Computed values

Crystal & Space group & Case & experiment & Method & EA [eV] \\
\hline
wurtzite zinc sulphide & P6$_{3}$mc, no. 186 & (10$\bar{1}$0) surface plane, 16.4 Å slab & ZnS (phase not stated): electron affinity = 3.9 eV (300 K) & DFT-PBE & 3.67 \\